Computed values

Pu-Pd compound Pu3Pd4 [#148]; r2SCAN; density: 12.8 g/cm³